DFT-PBEsol run on tetragonal PtS (P4_2/mmc, no. 131) finished: lowest optical phonon at the zone centre (negative if imaginary) = 107.3 cm⁻¹, mean lattice thermal conductivity at 300 K = 55.94 W/(m K), lattice thermal conductivity across the c axis at 300 K = 54.93 W/(m K), lattice thermal conductivity along the c axis at 300 K = 57.97 W/(m K), mean lattice thermal conductivity at 300 K with a single isotope of each element = 58.08 W/(m K)
rVV10 run on trigonal WMoSe3Te (P3m1, no. 156) finished: lowest optical phonon at the zone centre (negative if imaginary) = 21.89 cm⁻¹
SevenNet-l3i5 (machine-learned potential) run on rhombohedral Al4AsBi3 (R3m, no. 160) finished: lowest optical phonon at the zone centre (negative if imaginary) = 25.60 cm⁻¹
MACE-MPA-0 (machine-learned potential) run on tetragonal Ag5Y (P4/mmm, no. 123) finished: lowest optical phonon at the zone centre (negative if imaginary) = 66.84 cm⁻¹
r²SCAN+D3(BJ) run on KHI2 (I4/mcm) finished: lowest optical phonon at the zone centre (negative if imaginary) = 30.47 cm⁻¹, mean electronic relative permittivity = 3.430, long-wavelength refractive index (mean over directions) = 1.852, birefringence (extraordinary less ordinary index) = -0.272
HSE03 run on L12 ZrRh3 (Pm-3m), +1.2% biaxial strain in the (111) plane finished: lowest optical phonon at the zone centre (negative if imaginary) = 152.7 cm⁻¹
hybrid DFT (HSE06) run on BaAgSi6 (P4/mmm) finished: lowest optical phonon at the zone centre (negative if imaginary) = 44.76 cm⁻¹
DFT (r2SCAN) run on CaZnOS (P63mc), -1.5% uniaxial strain along [11-20] finished: lowest optical phonon at the zone centre (negative if imaginary) = 69.66 cm⁻¹, mean electronic relative permittivity = 4.438, long-wavelength refractive index (mean over directions) = 2.107
SevenNet-0 (machine-learned potential) run on tetragonal CoPtNi2 (P4/mmm, no. 123) finished: lowest optical phonon at the zone centre (negative if imaginary) = 109.2 cm⁻¹
PET-MAD-S 1.6+D3(BJ) (machine-learned potential) run on monoclinic CdZn3Se2Te2 (Cm, no. 8), (001) biaxial strain, ε_∥ = +3.6%, ε_⊥ = 0 finished: lowest optical phonon at the zone centre (negative if imaginary) = 43.89 cm⁻¹
PET-MAD-S 1.6 (machine-learned potential) run on monoclinic K2HSBr (P2_1/m, no. 11) finished: lowest optical phonon at the zone centre (negative if imaginary) = 47.17 cm⁻¹
hybrid DFT (HSE06) run on rhombohedral Ti2CuAl3 (R-3m, no. 166), (11-20) plane strained biaxially by +2.25% finished: lowest optical phonon at the zone centre (negative if imaginary) = 112.9 cm⁻¹
DFT-PBEsol run on YGaN2 (P-4m2) finished: lowest optical phonon at the zone centre (negative if imaginary) = 161.8 cm⁻¹, mean electronic relative permittivity = 7.180, long-wavelength refractive index (mean over directions) = 2.679
HSE06+D3 run on SrO4Cl2 (Ccce) finished: lowest optical phonon at the zone centre (negative if imaginary) = 98.85 cm⁻¹
CHGNet 0.3.0 (machine-learned potential) run on orthorhombic Cu2GeS3 (Imm2, no. 44), ε_[001] = -1.2%, uniaxial finished: lowest optical phonon at the zone centre (negative if imaginary) = 54.65 cm⁻¹
PET-MAD-S 1.6 (machine-learned potential) run on rhombohedral Li2Hg2PSb (R3m, no. 160), ε_[1-100] = -1%, uniaxial finished: lowest optical phonon at the zone centre (negative if imaginary) = 22.89 cm⁻¹